First-principles data

Compound; Space group; Case; Method; Result
CrFeIr2; P2/m, No. 10; m/n superlattice, m = 2, n = 2; LDA; "electronic density of states near the Fermi level (within about 0.4 eV) 1.047 states/eV per atom; spin polarization near the Fermi level 5.35 %; maximum spin magnetic moment on a single atom 0.423 μB"
Fe4Pt6CoNi; P4/mmm; 1 + 1 superlattice; PBEsol; "electronic density of states near the Fermi level (within about 0.4 eV) 1.021 states/eV per atom; spin polarization near the Fermi level -32.29 %; maximum spin magnetic moment on a single atom 2.880 μB"
FeRuSi4; Pmma, No. 51; m/n superlattice, m = 2, n = 2; PBEsol; electronic density of states near the Fermi level (within about 0.4 eV) 0.358 states/eV per atom
La2CoPdGe4Si2; P4mm, No. 99; m/n superlattice, m = 2, n = 2; HSE06; electronic density of states near the Fermi level (within about 0.4 eV) 0.269 states/eV per atom
B2 VRu; Pm-3m; -; LDA; electronic density of states near the Fermi level (within about 0.4 eV) 1.651 states/eV per atom
NdPt2Ge2; I4/mmm, No. 139; -; LDA; "electronic density of states near the Fermi level (within about 0.4 eV) 2.355 states/eV per atom; spin polarization near the Fermi level 70.27 %; maximum spin magnetic moment on a single atom 3.278 μB"
NbMoS4; R3m, No. 160; m/n superlattice, m = 2, n = 2; rev-vdW-DF2; electronic density of states near the Fermi level (within about 0.4 eV) 0.370 states/eV per atom
LaPdAl2; Cmcm; -; r²SCAN-L; electronic density of states near the Fermi level (within about 0.4 eV) 0.758 states/eV per atom